DFT results

[r²SCAN+U with the gap of HSE06, with independent particles] CuTiO3 (Cc): extinction coefficient k of the film at 193 nm = 1.13, n_film(193 nm) = 2.26
[r²SCAN, with independent particles] HfTi2O (Cmmm): extinction coefficient k of the film at 193 nm = 2.00, n_film(193 nm) = 1.22, layer thickness d (OD = 3, λ = 193 nm) = 55 nm
[r²SCAN with the gap of HSE06, with independent particles] LiBaInS3 (Cmcm): extinction coefficient k of the film at 193 nm = 2.01, n_film(193 nm) = 2.73
[r²SCAN, with independent particles] Re2IrAl2 (I4/mmm): extinction coefficient k of the film at 193 nm = 2.21, n_film(193 nm) = 2.02, layer thickness d (OD = 3, λ = 193 nm) = 48 nm